r2SCAN+DMFT at 600 K with a fixed double counting, paramagnetic, with an assumed rate for phonons run on tetragonal CFeLa (space group P42/mmc), double counting: fixed, bands: r2scan, kelvin: 600 finished: ρ_DMFT(600 K) = 228 uOhm cm, paramagnetic DMFT Seebeck coefficient at 600 K = -2 uV/K
HSE06 run on trigonal Br6ErMgRb (space group P312) (remark: 4f levels left out) finished: computed energy gap = 5.55 eV